Simulation summary

- Er$_{2}$PdGa$_{3}$ (space group Cm): PBEsol shear modulus 50 GPa, tensile modulus 127 GPa